{"compound": "BiSbSeTe2", "space_group": "P21/m", "system": "sheet, 2 layers", "method": "PBEsol+D3(BJ)", "calculated smallest direct gap [eV]": 0.549}